Computed values

The band of the Hf-O stretch of OH bonded to Hf (mixed with the bend of OH bonded to Hf; the 2nd highest in wavenumber of 3 such; one mode per cell) at the reacting site before the step Hf-O-H* + InMe3 → Hf-O-InMe2* + CH4 (earlier: HfCl4 binds at O-H and loses Cl as HCl, then H2O replaces the grafted group's Cl with OH, releasing HCl (three times)) on low-cristobalite SiO$_{2}$(101) (single-silanol coverage: 4.9 nm⁻²) (1.6 nm² cell) was studied in PBEsol, where its ⟨d⟩ of the stretching bonds equals 1.993 Å.